{"compound": "Sr2EuMgSi2O8", "space_group": "P-1", "method": "Boltzmann equation in r2SCAN", "remark": "without scattering by spins", "κ_ph anisotropy ratio (max/min, 300 K, r2SCAN-BTE)": 1.31, "minimum over directions of the lattice thermal conductivity κ_l at 300 K from r2SCAN Boltzmann transport [W/(m K)]": 1.52, "average lattice thermal conductivity at 300 K (r2SCAN) [W/(m K)]": 1.8}
{"compound": "cesium rubidium chromium telluride (Cs2Rb8Cr11Te16)", "space_group": "Cm", "method": "Boltzmann equation in r2SCAN", "remark": "without scattering by spins", "κ_ph anisotropy ratio (max/min, 300 K, r2SCAN-BTE)": 2.33, "minimum over directions of the lattice thermal conductivity κ_l at 300 K from r2SCAN Boltzmann transport [W/(m K)]": 0.15, "κ_l,avg (300 K, phonon BTE, r2SCAN) [W/(m K)]": 0.26}
{"compound": "Li2ScMgSnSb", "space_group": "P3m1", "method": "Boltzmann equation in r2SCAN", "remark": "without scattering by electrons; metallic, and in good metals electrons carry most of the heat; the lattice part leaves out scattering by electrons, so may be too high", "κ_ph anisotropy ratio (max/min, 300 K, r2SCAN-BTE)": 1.03, "minimum over directions of the lattice thermal conductivity κ_l at 300 K from r2SCAN Boltzmann transport [W/(m K)]": 2.05, "κ_l,avg (300 K, phonon BTE, r2SCAN) [W/(m K)]": 2.10, "average lattice thermal conductivity at 300 K for a grain size of 50 nm (r2SCAN) [W/(m K)]": 1.4}
{"compound": "strontium mercury antimonide (Sr3Hg3Sb4)", "space_group": "P2/m", "method": "Boltzmann equation in r2SCAN", "remark": "without scattering by electrons; metallic, and in good metals electrons carry most of the heat; the lattice part leaves out scattering by electrons, so may be too high", "κ_ph anisotropy ratio (max/min, 300 K, r2SCAN-BTE)": 1.94, "minimum over directions of the lattice thermal conductivity κ_l at 300 K from r2SCAN Boltzmann transport [W/(m K)]": 0.32, "κ_l,avg (300 K, phonon BTE, r2SCAN) [W/(m K)]": 0.43}